Computed values

When a single Zn adatom at a close-packed step of Al(100) is calculated with DFT-PBEsol, the total-energy difference, adatom at the base of the step minus adatom on the terrace is -0.163 eV.
When the reaction SiF4(g) → SiF3* + F* (dissociative adsorption; SiF3 goes to the Ge rest atom and F to the Ge adatom) at an adatom and the nearest rest atom (bare Ge and bare Ge) on clean Ge(111) 2×2 surface with Ge adatoms (lateral cell area of 1.66 nm²) is calculated with RPBE//r²SCAN+rVV10 (remark: not checked against measurements), the adsorption energy before reaction, E(adsorbed) − E(separated) is 0.13 eV and the E(product) − E(separated reactants) is 0.41 eV.
We ran LAK on r²SCAN geometries on iodine-doped CdTe (F-43m) with a dopant concentration of 4.5×10²⁰ atoms/cm³ (3.12% of the tellurium replaced) (regular array of uncharged dopant atoms, r2SCAN+rVV10-optimized cell of the undoped host, spin-orbit effects omitted) (remark: not checked against measurements; the sampled k-points may miss some valleys) and found that its EF − EC (undoped host with the same number of electrons in jellium) is 0.967 eV.
We ran r²SCAN+rVV10 on the reaction Ge2H6(g) → Ge2H5* + H* (dissociative adsorption) at two top atoms that face each other across a trough (bare Si and bare Si) on otherwise H-covered Si(110) (1.25 nm² cell) and found that its new Ge-Si bond length in the product is 2.39 Å and its new H-Si bond length in the product is 1.49 Å.